Q: What does r2SCAN+rVV10//rev-vdW-DF2 give for C2H6 on the (111) surface of iridium (remark: the same calculation in rev-vdW-DF2 missed its lab check on binding energies)?
A: The ΔG of adsorption at 200 °C and a pressure of 10 Pa, harmonic adsorbate model is 0.60 eV, the ΔG of adsorption at 300 °C and a pressure of 10 Pa, harmonic adsorbate model is 0.79 eV and the ΔG of adsorption at 400 °C and a pressure of 10 Pa, harmonic adsorbate model is 0.98 eV.

Task: estimate the RPBE//rev-vdW-DF2 result for MoOBr3 on the (321) surface of molybdenum (remark: the same calculation in rev-vdW-DF2 missed its lab check on binding energies; some starts fell apart, so it may be short-lived).
Answer: ΔG of adsorption at 200 °C and a pressure of 10 Pa, harmonic adsorbate model -3.17 eV, ΔG of adsorption at 300 °C and a pressure of 10 Pa, harmonic adsorbate model -2.87 eV and ΔG of adsorption at 400 °C and a pressure of 10 Pa, harmonic adsorbate model -2.56 eV

Q: What does r2SCAN+rVV10//rev-vdW-DF2 give for adsorbed CH3CH2CH2CH3 on the Al-terminated γ-TiAl(110) surface (remark: the same calculation in rev-vdW-DF2 missed its lab check on binding energies; the slab's lower magnetic state isn't used)?
A: The ΔG of adsorption at 200 °C and a pressure of 10 Pa, harmonic adsorbate model is 0.79 eV, the ΔG of adsorption at 300 °C and a pressure of 10 Pa, harmonic adsorbate model is 1.01 eV and the ΔG of adsorption at 400 °C and a pressure of 10 Pa, harmonic adsorbate model is 1.23 eV.

Q: What does r2SCAN+rVV10//rev-vdW-DF2 give for CoCp(CO)2 adsorbed on Co/Si-terminated CoSi2(110) (remark: the same calculation in rev-vdW-DF2 missed its lab check on binding energies)?
A: The ΔG of adsorption at 200 °C and a pressure of 10 Pa, harmonic adsorbate model is -0.72 eV, the ΔG of adsorption at 300 °C and a pressure of 10 Pa, harmonic adsorbate model is -0.43 eV and the ΔG of adsorption at 400 °C and a pressure of 10 Pa, harmonic adsorbate model is -0.15 eV.

Task: estimate the r2SCAN+rVV10//rev-vdW-DF2 result for SiBr2Cl2* on Si-terminated HfSi(210) (cell axes b < c < a) (remark: the same calculation in rev-vdW-DF2 missed its lab check on binding energies).
Answer: ΔG of adsorption at 200 °C and a pressure of 10 Pa, harmonic adsorbate model 0.45 eV, ΔG of adsorption at 300 °C and a pressure of 10 Pa, harmonic adsorbate model 0.71 eV and ΔG of adsorption at 400 °C and a pressure of 10 Pa, harmonic adsorbate model 0.96 eV

Q: What does r2SCAN+rVV10//rev-vdW-DF2 give for the Al(iPrAMD)(C2H5)2 adsorbate on (110)-oriented CoAl with a mixed Al–Co outermost layer (iPr-amd: N,N'-diisopropylacetamidinate) (remark: the same calculation in rev-vdW-DF2 missed its lab check on binding energies; some starts fell apart, so it may be short-lived; the slab's lower magnetic state isn't used)?
A: The ΔG of adsorption at 200 °C and a pressure of 10 Pa, harmonic adsorbate model is -0.01 eV, the ΔG of adsorption at 300 °C and a pressure of 10 Pa, harmonic adsorbate model is 0.34 eV and the ΔG of adsorption at 400 °C and a pressure of 10 Pa, harmonic adsorbate model is 0.69 eV.

Task: estimate the r2SCAN+rVV10//rev-vdW-DF2 result for SiCl2I2 adsorbed on Mo/Si-terminated tetragonal MoSi2(110) (remark: the same calculation in rev-vdW-DF2 missed its lab check on binding energies).
Answer: ΔG of adsorption at 200 °C and a pressure of 10 Pa, harmonic adsorbate model -1.28 eV, ΔG of adsorption at 300 °C and a pressure of 10 Pa, harmonic adsorbate model -1.01 eV and ΔG of adsorption at 400 °C and a pressure of 10 Pa, harmonic adsorbate model -0.75 eV

Task: estimate the r2SCAN+rVV10//rev-vdW-DF2 result for RuO4 on the (10-15) surface of ruthenium (remark: the same calculation in rev-vdW-DF2 missed its lab check on binding energies).
Answer: ΔG of adsorption at 200 °C and a pressure of 10 Pa, harmonic adsorbate model -6.05 eV, ΔG of adsorption at 300 °C and a pressure of 10 Pa, harmonic adsorbate model -5.78 eV and ΔG of adsorption at 400 °C and a pressure of 10 Pa, harmonic adsorbate model -5.51 eV